| Compound | Symmetry | Functional | Result | measured |
|---|---|---|---|---|
| VNi8As2 | Immm, no. 71 | PBEsol | volume 11.5 Å³/atom | - |
| Sr2SnWO6 | P-3 | r2SCAN | formation energy -2.61 eV/atom | - |
| ZnCo2HfO6 | C2/m, no. 12 | r2SCAN+U | largest atomic moment 2.73 μB; magnetisation 0.00 T; lead of parallel spins over the best other order -143 meV per magnetic atom | - |
| ferrous chloride (FeCl2) | P-3m1, no. 164 | r2SCAN+U+rVV10 | largest atomic moment 3.61 μB; magnetisation 0.00 T; lead of parallel spins over the best other order -0.7 meV per magnetic atom | FeCl2 (hexagonal, R-3m): ordered moment = 4.4 μB (for Fe, neutron diffraction); FeCl2 (phase not stated): saturation magnetisation = 0.758 T (single crystal, along c, 1.3 K, field-induced saturation of a metamagnet) |